AM05 run on Sc2InGaS6 (P-3m1) (remark: without LO-TO splitting) finished: highest zone-center phonon frequency = 425 cm-1